{"formula": "NbW4Mo(100) slab", "sg": "Cmm2, orthorhombic", "case": "9.5 Å film", "xc": "DFT-HSE06", "remark": "doubtful: it includes the strain energy of another functional's geometry", "surface energy γ [J/m^2]": 4.07}
{"formula": "BaSr2Ag6", "sg": "P6/mmm", "case": "neutral Ba-on-Sr antisite, 27-atom cell, from the pure elements", "xc": "PET-MAD-S 1.6 (machine-learned potential)", "E_f [eV]": -0.06}
{"formula": "Sc4CuAg3O8", "sg": "R-3m, rhombohedral", "xc": "DFT-HSE06", "calculated E_g [eV]": 3.43}
{"formula": "Ba4Hf2ZrTiS12", "sg": "I4mm, tetragonal", "xc": "DFT-PBEsol", "formation energy per atom [eV atom⁻¹]": -1.84}
{"formula": "RuRh2Pt(100) slab", "sg": "I-4m2, tetragonal", "case": "3.8 Å film", "xc": "r2SCAN+SOC", "surface energy γ [J/m^2]": 2.61}
{"formula": "BaSrRu2Ir2O12", "sg": "C2", "xc": "DFT-HSE06", "remark": "doubtful", "largest single-site spin moment (m_max) [μ_B]": 1.942}
{"formula": "ZrNbSb(100) slab", "sg": "Pnma, orthorhombic", "case": "3.7 Å film", "xc": "mBEEF", "remark": "doubtful", "DOS within ~0.2 eV of E_F [states/eV per atom]": 0.831}
{"formula": "Rh2PtNi", "sg": "P4/mmm", "case": "Li substituting for Ni, 1 in 8", "xc": "DFT-PBEsol", "substitution energy E_sub [eV]": -0.51}
{"formula": "Ta2CrFe3", "sg": "R-3m, rhombohedral", "case": "neutral Ta on the Cr site, 24-atom cell, from the pure elements", "xc": "rMS-RPBEl", "remark": "doubtful: it includes the strain energy of another functional's geometry", "E_f [eV]": -0.34}
{"formula": "Mg2Cd3S3Se2(100) slab", "sg": "Imm2, orthorhombic", "case": "8.3 Å film", "xc": "AM05", "surface energy γ [J/m^2]": 0.44}
{"formula": "FeNb2Te6", "sg": "C2/m, monoclinic", "xc": "MACE-MPA-0 (machine-learned potential)", "remark": "doubtful: it includes the strain energy of another functional's geometry", "formation energy per atom [eV atom⁻¹]": -0.31}
{"formula": "W2TiSiC4", "sg": "P3m1, trigonal", "case": "C-site N (next to 4 W), 1 in 16", "xc": "DFT-r2SCAN", "substitution energy E_sub [eV]": -1.08}
{"formula": "Ta6RhPt5", "sg": "Immm", "xc": "DFT-PBEsol", "lowest optical phonon frequency at Γ (imaginary shown as negative) [cm-1]": 96.96}
{"formula": "TiS3", "sg": "P21/m, monoclinic", "case": "S-site Te (site 2 of 3), 1 in 24", "xc": "r2SCAN+D3(BJ)", "a-axis length [Å]": 4.997, "lattice constant b [Å]": 3.412, "lattice constant c [Å]": 8.892, "average distance from the dopant atom to the nearest neighboring atom [Å]": 2.369, "ΔV/V (per-atom volumes) [%]": 2.225}
{"formula": "Hf5Te4", "sg": "I4/m, tetragonal", "case": "Hf-site Mo (12-fold site), 20% Mo", "xc": "mBEEF", "DOS within ~0.4 eV of E_F [states/eV per atom]": 0.458}
{"formula": "In5NP4", "sg": "R3m, rhombohedral", "xc": "PET-MAD-S 1.6+D3(BJ) (machine-learned potential)", "remark": "without LO-TO splitting", "highest optical phonon frequency at Γ [cm-1]": 530}
{"formula": "In5P2Sb3(010) slab", "sg": "Immm, orthorhombic", "case": "5.8 Å film", "xc": "DFT-r2SCAN", "average nearest-neighbor distance [Å]": 2.776, "slab thickness d between the centres of the outermost atoms [Å]": 4.549, "shortest nearest-neighbor distance [Å]": 2.619}
{"formula": "Tl2Cr2PbO8", "sg": "R-3m, rhombohedral", "case": "neutral vacant Cr site, 26-atom cell", "xc": "SCAN+rVV10", "calculated widest DOS gap near the Fermi level E_F [eV]": 1.486, "calculated HOMO-LUMO gap [eV]": 1.486}
{"formula": "keatite (SiO2)", "sg": "P43212, tetragonal", "xc": "DD-PBE0", "calculated widest DOS gap near the Fermi level E_F [eV]": 10.42, "calculated HOMO-LUMO gap [eV]": 10.42, "measured": "SiO2 (quartz, P3121): band gap = 9.0 eV (approximate)"}
{"formula": "VWRu(100) slab", "sg": "P4/nmm, tetragonal", "case": "4.5 Å film", "xc": "MGGAC", "remark": "doubtful", "total magnetic moment per atom [μ_B/atom]": 0.27}
{"formula": "PdAu7Ag4", "sg": "P-1, triclinic", "case": "neutral vacant Ag site (next to 3 Ag and 9 Au), 24-atom cell, from the pure elements", "xc": "DFT-PBEsol", "E_f [eV]": 0.89}
{"formula": "Ti3Ir2NiGa2Si", "sg": "Amm2", "xc": "MACE-MPA-0 (machine-learned potential)", "transverse acoustic velocity v_T in polycrystalline form [km s⁻¹]": 2.631, "Debye temperature from elastic constants [K]": 359.5}
{"formula": "Mg2NiAg(110) slab", "sg": "Fm-3m, cubic", "case": "4.5 Å film", "xc": "DFT (LDA)", "remark": "doubtful: it includes the strain energy of another functional's geometry", "surface energy γ [J/m^2]": 1.12}
{"formula": "CaInN", "case": "slab model of the (100) surface, about 11 Å thick (on the ordered crystal's own axes)", "xc": "HISS", "calculated E_g [eV]": 0.00}